When strontium peroxide (SrO2) [Pa-3, cubic] (gap: G0W0) is calculated with derived from HSE06, and from the Bethe-Salpeter equation (on r2SCAN's bands, from G0W0's gap), with any spin-orbit correction, the photon energy of the first bright exciton, with its try's spin-orbit shift is 4.08 eV.
We ran derived from HSE06, and from the Bethe-Salpeter equation (on r2SCAN's bands, from G0W0's gap), with any spin-orbit correction on Cl8InP [I-4, tetragonal] (gap: G0W0) and found that its photon energy of the first bright exciton, with its try's spin-orbit shift is 5.64 eV.